Calculated properties

When the elementary step SiH3F* + * → SiH3* + F* on Mo(111) is calculated with r2SCAN+rVV10//rev-vdW-DF2 (remark: not checked against measurements), the reaction energy relative to isolated adsorbed species, without coadsorbate interactions is -1.65 eV. When the reaction HI* + O* → OH* + I* on Si-terminated Mo3Si(110) is calculated with r2SCAN+rVV10//rev-vdW-DF2 (remark: not checked against measurements), the reaction energy relative to isolated adsorbed species, without coadsorbate interactions is -1.13 eV. When the reaction Ru(dmbd)(CO)3 → C9H9O3Ru* + H* (by C-H scission, on the surface's metal atoms; Ru(dmbd)(CO)3 = tricarbonyl(2,3-dimethylbutadiene)ruthenium) on Ru(0001) surface covered by a quarter monolayer of oxygen on hcp sites in a (2×2) pattern (in-plane cell area 1.01 nm²) is calculated with rev-vdW-DF2//r2SCAN+rVV10 (remark: not checked against measurements), the E(adsorbed products) − E(separated reactants) is -1.80 eV. We ran r2SCAN+rVV10 on the reaction Si-O + NH3 → Si-NH2 + H-O of one molecule with one Si-O bond in amorphous SiO2 network (site selected as typical, Si–O distance 1.63 Å, first shell of 4 O for the attacked Si and 2 Si for the leaving O, Si–O–Si = 125°) (remark: this method missed its lab check on reaction energies; a learned potential made the glass; other bonds change too) and found that its energy change on reaction, starting from the free gas and the gas-free glass (negative when favoured) is 0.90 eV. We ran RPBE//rev-vdW-DF2 on NH2* + O* → NH* + OH* on Ru/Si-terminated CsCl-type RuSi(110) (remark: not checked against measurements) and found that its reaction energy relative to isolated adsorbed species, without coadsorbate interactions is -0.09 eV. When the reaction CH3C(CH)(CH3)NH2* → CH3C(C)(CH3)NH2* + H* on Rh(111) is calculated with RPBE//rev-vdW-DF2 (remark: not checked against measurements), the reaction energy relative to isolated adsorbed species, without coadsorbate interactions is -0.22 eV. When the reaction MoF6 → MoF5* + F* at a full inhibitor layer of trimethoxy(propyl)silane (bound by Si(nPr)(OMe)3 → SiC5H13O2* + CH2O* + ½ H2; 2.0 per nm²) on clean W(110) (in-plane cell area 1.48 nm²) is calculated with r2SCAN+rVV10 (remark: not checked against measurements; the inhibitors move aside, over an unknown barrier), the E(adsorbed products) − E(separated reactants) is -2.93 eV. When the ligand transfer F* + Si(CH3)4 → CH3* + SiF(CH3)3, which hands CH3 to a top Zr atom (originally bonded to 5 F and 3 O) on fluorinated monoclinic ZrO2(-111) surface at a F coverage of 18.0 nm⁻² (1.33 nm² slab cell) is calculated with r2SCAN+rVV10 (remark: not checked against measurements; other bonds change too; the starting site has a lower form; the surface is metastable, as it has a lower form), the E(adsorbed products) − E(separated reactants) is 0.19 eV. We ran rev-vdW-DF2 on the surface dissociation step CH3N(CH3)CH2CHN(CH3)CH3* + * → CH3N(CH3)CH2CHN(CH2)CH3* + H* on Al/Co-terminated CoAl(110) (remark: not checked against measurements) and found that its reaction energy relative to isolated adsorbed species, without coadsorbate interactions is -0.50 eV. We ran optB88-vdW//rev-vdW-DF2 on the reaction Mo(OH)Cl4* → MoCl4* + OH* on Mo/N-terminated β-Mo2N(001) (remark: this method puts whole depositions too far uphill) and found that its reaction energy relative to isolated adsorbed species, without coadsorbate interactions is -0.42 eV. We ran optB88-vdW//rev-vdW-DF2 on the reaction Ir(hfac)* + O* → Ir(CF3C(O)CC(CF3)O)* + OH* on Ir(111) (hfac: hexafluoroacetylacetonate) (remark: this method puts whole depositions too far uphill) and found that its reaction energy relative to isolated adsorbed species, without coadsorbate interactions is 0.38 eV. When the reaction CH3C(CH)N* → CH2C(CH)N* + H* on Si-terminated hexagonal MoSi2(10-11) is calculated with r2SCAN+rVV10//rev-vdW-DF2 (remark: not checked against measurements), the reaction energy relative to isolated adsorbed species, without coadsorbate interactions is 0.12 eV. We ran RPBE//rev-vdW-DF2 on the dissociation step *COH → *OH + *C on the (100) facet of TiN terminated by both N and Ti (remark: not checked against measurements) and found that its reaction energy relative to isolated adsorbed species, without coadsorbate interactions is -0.69 eV. When the reaction SiH3* + H* → SiH2* + H2(g) (elimination from an adsorbed fragment; the group's H leaves with the other site's H) at the two atoms of one dimer (Ge-SiH3 and Ge-H) on otherwise H-passivated Ge(001)-2×1 surface (in-plane supercell area 2.56 nm²) is calculated with RPBE//r2SCAN+rVV10 (remark: not checked against measurements; the path's product lies well above the lowest), the ΔE_rxn (adsorbed products, before desorption) is 2.07 eV. When the elementary step CH3C(CH2)NH2* + * → CH3C(CH2)NH* + H* on Cu(111) is calculated with r2SCAN+rVV10//rev-vdW-DF2 (remark: not checked against measurements), the reaction energy relative to isolated adsorbed species, without coadsorbate interactions is 0.07 eV. We ran rev-vdW-DF2 on the surface dissociation step CH3C(CH2)CH2* + * → CH3C(CH)CH2* + H* on Al/Sc-terminated Al3Sc(111) (remark: not checked against measurements) and found that its reaction energy relative to isolated adsorbed species, without coadsorbate interactions is -0.27 eV.